## La$_3$Pt$_4$P$_4$ (Immm)
r²SCAN results
average net Bader charge per La atom: 1.65 e
average net Bader charge per Pt atom: -0.75 e
average net Bader charge per P atom: -0.48 e

## Y$_4$FeGa (P-1)
r²SCAN results
average net Bader charge per Y atom: 1.12 e
average net Bader charge per Fe atom: -2.16 e
average net Bader charge per Ga atom: -2.31 e

## FeNi2Pt8 (C2/m)
r²SCAN results
average net Bader charge per Fe atom: 1.03 e
average net Bader charge per Ni atom: 0.48 e
average net Bader charge per Pt atom: -0.25 e

## EuInF$_6$ (Fm-3m)
r²SCAN results
average net Bader charge per Eu atom: 2.36 e
average net Bader charge per In atom: 2.25 e
average net Bader charge per F atom: -0.77 e

## C$_{11}$H$_{19}$ClNNbOSi (P-1)
r2SCAN+rVV10 results
average net Bader charge per Cl atom: -0.66 e

## SrAu5Al3 (Cmcm)
r²SCAN results
average net Bader charge per Sr atom: 1.48 e
average net Bader charge per Au atom: -1.40 e
average net Bader charge per Al atom: 1.83 e

## Y5In4Ga (P4/mmm)
r²SCAN results
average net Bader charge per Y atom: 1.40 e
average net Bader charge per In atom: -1.38 e
average net Bader charge per Ga atom: -1.50 e

## MgNiBr4 (R-3m)
r2SCAN+U+rVV10 results
average net Bader charge per Mg atom: 1.71 e
average net Bader charge per Ni atom: 1.02 e
average net Bader charge per Br atom: -0.68 e

## LaCoNi (P-6m2)
r²SCAN results
average net Bader charge per La atom: 1.39 e
average net Bader charge per Co atom: -0.59 e
average net Bader charge per Ni atom: -0.80 e

## TiSnNbO6 (P-31c)
r2SCAN+U results
average net Bader charge per Ti atom: 2.29 e
average net Bader charge per Sn atom: 2.43 e
average net Bader charge per Nb atom: 2.74 e
average net Bader charge per O atom: -1.24 e

## Na$_2$SnTeO$_6$ (P2$_1$/c)
r²SCAN results
average net Bader charge per Na atom: 0.88 e
average net Bader charge per Sn atom: 2.65 e
average net Bader charge per Te atom: 3.50 e
average net Bader charge per O atom: -1.32 e

## MnFe (Pmma)
r²SCAN results
average net Bader charge per Mn atom: 0.22 e
average net Bader charge per Fe atom: -0.22 e